First-principles data

| compound | space group | system | method | result |
|---|---|---|---|---|
| Os2Sb2TeS | #2 | under uniaxial strain of -1.2% in the [010] direction | PBEsol | hole conductivity effective mass (directional harmonic mean) 0.664 m_e; energy relative to the unstrained structure 1.940 meV per atom; uniaxial stress (+ tensile, − compressive) -2.551 GPa |
| Sc3Ti5N8 | #166 | under uniaxial strain of -2% in the [1-100] direction | PBEsol | volume 9.8 Å3/atom |